DFT results

A surface Cu atom (bonded to H and 8 Cu; level with the adsorbate-free surface's top heavy atom; one of 4 alike) beside adsorbed atomic H on Cu(100) (clean surface) (0.99 nm⁻² coverage) was studied in RPBE ΔSCF on r2SCAN+rVV10 geometries, where its EB(Cu 2p3/2) (EF = 0, calibrated to one experimental line) equals 932.61 eV and its Cu 2p3/2 core-level shift with respect to the substrate line equals -0.20 eV.